## AlB2-type titanium diboride (space group P6/mmm, no. 191)
DFT-PBEsol results
bulk elastic modulus: 266 GPa
experimental value: bulk modulus = 246 GPa (ceramic, average over several tests, plate impact tests)